{"compound": "Ni₂PdPtSiGe₃", "space_group": "Pm", "method": "LAK", "remark": "doubtful: it includes the strain energy of another functional's geometry", "formation energy [eV per atom]": -0.3}
{"compound": "HfZrMoZn", "space_group": "F-43m", "method": "optB88-vdW", "remark": "doubtful: it includes the strain energy of another functional's geometry", "formation energy [eV per atom]": -0.2}
{"compound": "Cd₃MgO₄", "space_group": "Cmmm", "method": "PBEsol", "formation energy [eV per atom]": -1.4}
{"compound": "Bi₂Zr₆Mg", "space_group": "P6̄2m", "method": "HSE06", "remark": "doubtful: it includes the strain energy of another functional's geometry", "formation energy [eV per atom]": -0.3}